DFT results

Formula & Space group & Case & Functional & Result \\
\hline
SrLaAu2P2 & P-3m1 & -2.4% uniaxial strain along [11-20] & HSE & mean atomic volume 23 Å³ per atom \\
SnHfS$_{2}$Te$_{2}$ & P3m1, trigonal & - & HSE06+D3(BJ) & formation energy from the elements -0.8 eV per atom \\